Relaxed structures from a DFT study of the gas-phase oxidative addition Ir(CH2CHCH2)(CO)2 + HI → IrH(CH2CHCH2)I(CO)2

They can include metastable forms and fragments. Learned potentials proposed many of the starting structures.

A free molecule (5 C, 6 H, 1 I, 1 Ir and 2 O atoms, singlet), relaxed in ωB97X-D3(BJ):
15
pbc="F F F"
Ir 0.296 0.369 -0.411
C 0.46 -1.365 0.945
H 0.12 -2.209 0.338
H 1.379 -1.524 1.514
C -0.484 -0.438 1.462
H -0.217 0.155 2.342
C -1.589 -0.031 0.667
H -2.193 0.805 1.03
H -2.106 -0.758 0.037
C 2.074 0.248 -1.131
O 3.127 0.143 -1.542
C -0.366 1.835 -1.464
O -0.79 2.691 -2.077
H 0.824 1.411 0.672
I -0.535 -1.33 -2.381
